Calculated properties

## Hf₄Cr (I4/m)
MACE-MPA-0 (machine-learned potential) results
formation energy: 0.09 eV per atom

## ordered WGe₀.₅Si₁.₅ (Cm)
HSE06 results
remark: doubtful: it includes the strain energy of another functional's geometry
formation energy: -0.25 eV per atom

## Zr₃Ti₃Ge₂Si (P6̄2m)
OFR2 results
formation energy: -0.82 eV per atom

## Se₄I₄Br₃Cl (P1)
HSE06+D3(BJ) results
formation energy: -0.29 eV per atom

## Hg₃ZnSTe₃ (R3m)
MACE-MPA-0 (machine-learned potential) results
formation energy: -0.23 eV per atom

## ScHf₂NbO₈ (I4̄)
HSE06 results
formation energy: -3.38 eV per atom

## Ti₂WAl₉ (Fmmm)
HSE06 results
remark: doubtful: it includes the strain energy of another functional's geometry
formation energy: -0.38 eV per atom

## H₄SnNBr₃ (R3)
HSE06 results
formation energy: -0.69 eV per atom

## Nb₂Ti₂GeSi (P4mm)
LDA results
formation energy: -0.64 eV per atom

## Ag2Ga2S3Se (R3m)
optB88-vdW results
remark: doubtful: it includes the strain energy of another functional's geometry
formation energy: -0.18 eV per atom

## potassium tin tribromide (KSnBr₃) (R3c)
r²SCAN results
formation energy: -1.40 eV per atom

## NaAuBaTeSe (P2)
r²SCAN+rVV10 results
remark: doubtful: it includes the strain energy of another functional's geometry
formation energy: -1.27 eV per atom

## NiCu₃Mg₂ (P3̄m1)
rev-vdW-DF2 results
remark: doubtful: it includes the strain energy of another functional's geometry
formation energy: 0.14 eV per atom

## Sn₃ZrS₇Te (P3m1)
rVV10 results
formation energy: -0.69 eV per atom

## PbTi₂SnO₆ (Amm2)
LDA results
remark: doubtful: it includes the strain energy of another functional's geometry
formation energy: -2.63 eV per atom

## Be₂Si₂BiSb₃ (C2)
PBEsol results
formation energy: 0.15 eV per atom

## MnFeB₂ (Amm2)
AM05 results
formation energy: -0.52 eV per atom

## HfZr₃Ti₂N₆ (P3̄m1)
vdW-DF-cx results
remark: doubtful: it includes the strain energy of another functional's geometry
formation energy: -2.17 eV per atom

## NaBO2 (Cc)
r²SCAN results
formation energy: -2.39 eV per atom
experimental value: Na2B2O4 (R-3c): formation enthalpy = -1958.1 kJ/mol (298 K)

## In₅N₂P₂Sb (R3m)
N12 results
formation energy: 0.22 eV per atom

## Ca₈Cd₃Ag (P422)
PET-MAD-S 1.6 (machine-learned potential) results
formation energy: -0.23 eV per atom

## KNaLi₂Be₄Sb₂P₂ (Cm)
optB88-vdW results
remark: doubtful: it includes the strain energy of another functional's geometry
formation energy: -0.39 eV per atom

## Sn3S2Se (Cmcm)
HSE06 results
remark: doubtful: it includes the strain energy of another functional's geometry
formation energy: -0.35 eV per atom

## ordered Ge₀.₅Si₅.₅C (R3m)
r²SCAN results
formation energy: 0.26 eV per atom

## TiCu₂Al (P4/mmm)
r²SCAN results
formation energy: -0.19 eV per atom

## TaVMoRu (F4̄3m)
LDA results
formation energy: -0.27 eV per atom

## MoNi₂Al (P4/mmm)
HSE06 results
formation energy: -0.27 eV per atom

## TiVB4 (P6/mmm)
RPA@r²SCAN results
formation energy: -0.88 eV per atom

## Fr₂NaBiH₂F₄ (I4/mmm)
PBEsol results
formation energy: -1.72 eV per atom

## Hf₂SnSb₃ (P4̄m2)
r²SCAN results
formation energy: -0.41 eV per atom

## CoCuAl₂ (Pmc2₁)
optPBE-vdW results
formation energy: -0.32 eV per atom

## Hg2CuTi-type Ti₂CoGa
r²SCAN results
remark: doubtful
formation energy: -0.30 eV per atom